DFT results

| Formula | Symmetry | Method | Random-phase approximation (RPA) formation energy E_f normalized per O atom [eV] |
|---|---|---|---|
| BaSrLaSc2AlO8 | Pc | derived from the RPA on formation and cohesion (on r²SCAN's orbitals) | -6.20 |
| hexagonal La2O3 | P-3m1 | derived from the RPA on formation and cohesion (on r²SCAN's orbitals) | -6.00 |
| orthorhombic VLiSiO4 | Cmcm, #63 | derived from the RPA on formation and cohesion (on r²SCAN's orbitals) | -4.77 |
| orthorhombic AlY2LaO6 | Cmc21, #36 | derived from the RPA on formation and cohesion (on r²SCAN's orbitals) | -6.19 |
| Sr2LaTaO6 | P21/c | derived from the RPA on formation and cohesion (on r²SCAN's orbitals) | -5.56 |
| orthorhombic LaYO3 | Pnma | derived from the RPA on formation and cohesion (on r²SCAN's orbitals) | -6.24 |
| monoclinic LaSr2SbO6 | P21/c, #14 | derived from the RPA on formation and cohesion (on r²SCAN's orbitals) | -4.75 |
| tetragonal MoBeO4 | I-4, #82 | derived from the RPA on formation and cohesion (on r²SCAN's orbitals) | -3.32 |
| Ba2MoO4 | I4/mmm | derived from the RPA on formation and cohesion (on r²SCAN's orbitals) | -4.66 |
| LiScO2 | I41/amd | derived from the RPA on formation and cohesion (on r²SCAN's orbitals) | -6.55 |
| monoclinic AlScLa2O6 | P21/c, #14 | derived from the RPA on formation and cohesion (on r²SCAN's orbitals) | -6.18 |
| monoclinic Mo2B2O9 | Pm, #6 | derived from the RPA on formation and cohesion (on r²SCAN's orbitals) | -3.04 |